| Compound | Space group | System | Functional | Remark | Result | experimental value |
|---|---|---|---|---|---|---|
| ordered W0.25Mo0.75Se2 | P-6m2 | - | rev-vdW-DF2 | - | volume 20.5 Å³/atom | - |
| Mo3TiC4 | C2/m | (001) in-plane biaxial strain of +1%, no out-of-plane cell relaxation | PET-OMAD-S (machine-learned potential) | - | energy relative to the unstrained cell 4.430 meV/atom; mean in-plane stress, positive in tension 6.920 GPa | - |
| rock-salt InN | - | - | revPBE | doubtful | density of states within about 0.2 eV of the Fermi level 0.025 states/eV per atom | - |
| ordered Na0.5Li0.5C | C2/c | (001) biaxial strain, ε = +1.5% | GGA-PBE | - | lattice constant a 6.538 Å; lattice constant b 6.289 Å; lattice constant c 6.033 Å; density 1.463 g/cm³; mean distance to the nearest neighbour 1.829 Å; shortest distance from Li to its first shell of neighbours 2.213 Å | - |
| Sn3Sr4 | I-43d | - | GGA-PBE | without LO-TO splitting | highest zone-center phonon frequency 111 cm-1 | - |
| ZrN | P63/mmc | (0001) biaxial strain, ε = -3% | PET-MAD-S 1.6 (machine-learned potential) | - | energy relative to the unstrained cell 38.46 meV/atom; mean in-plane stress, positive in tension -17.78 GPa | - |
| CuSO4 | Pmn21 | - | GGA-PBEsol | - | density of states within about 0.4 eV of the Fermi level 0.321 states/eV per atom; spin polarisation near the Fermi level -18.31 %; largest spin moment on one atom 0.390 μB | CuSO4 (Pnma): ordered moment 0.83 μB (for Cu, 4.2 K) |
| IrRu5 | R32 | - | vdW-DF-C09 | - | density of states within about 0.2 eV of the Fermi level 0.832 states/eV per atom | - |
| Zn2PCl | P3m1 | (0001) biaxial strain, ε = -3.6% | PBE+D3(BJ) | - | strain normal to the (0001) plane 1.935 % | - |
| B2 AgMg | Pm-3m | at 8 gigapascals | SCAN | - | density of states within about 0.2 eV of the Fermi level 0.252 states/eV per atom; mean Fermi velocity 13.69 10⁵ m/s | - |
| Sc5Al2N7 | I-4m2 | - | MACE-MPA-0 (machine-learned potential) | - | shear modulus (Hill average) 47.69 GPa; Young's modulus (Hill average) 129.6 GPa; elastic constant C11 263.8 GPa; elastic constant C12 105.1 GPa; elastic constant C13 137.2 GPa; elastic constant C33 148.5 GPa | - |
| FeCl2 | - | 2D slab | GGA-PBEsol | - | mean distance to the nearest neighbour 2.422 Å; height between the outermost atoms 2.805 Å; lattice constant a 3.421 Å; mean distance from the Fe site to its 6 nearest neighbours 2.422 Å | - |